## alpha-Al2O3 (R-3c), Hg on the Al site, charge +1, spin 1, about C3 symmetry, nucleus: O with 4 Al at 1.86 to 1.98 Å, 4.74 Å from the atom with the most spin, mean of 3 alike
r²SCAN on HSE06 geometries results
remark: in a test radical the isotropic part was over 25% off the all-electron value
¹⁷O A_iso: -3.08 MHz
anisotropic ¹⁷O hyperfine coupling constant b (A∥ = a + 2b): -2.58 MHz

## monoclinic HfO2 (P21/c), complex formed by Ca on the Hf site and a Cu interstitial, charge +2, spin 1/2, about C1 symmetry, nucleus: O with 2 Hf at 2.07 to 2.10 Å, 1 O at 2.30 Å and 1 Ca at 2.37 Å, with the most spin
PBEsol on HSE06 geometries results
¹⁷O A_iso: -34.8 MHz
anisotropic ¹⁷O hyperfine coupling constant b (A∥ = a + 2b): -65.7 MHz
¹⁷O NQCC: -6.85 MHz
net unpaired spin inside the atomic Voronoi polyhedron: 0.433 electrons